Simulation summary

crystal; theory; shortest bond from adsorbate C to surface Pt [Å]; C-C bond length within the adsorbate [Å]; C-N bond length within the adsorbate [Å]
adsorbed CCN on Pt(111); rev-vdW-DF2; 2.01; 1.40; 1.17